We ran TASK on an O vacancy near the interface of amorphous HfO₂ on monolayer WSe₂ (z = 2.0 Å into a-HfO₂ (z = 0 at interface 2), bonding neighbors: 3 Hf) (remark: one site in one model; one charge is only metastable; a lower structure may be missing; the same calculation in HSE06 missed its lab check) and found that its ε(+2/+1) − E_VBM (monolayer WSe₂) is 1.73 eV.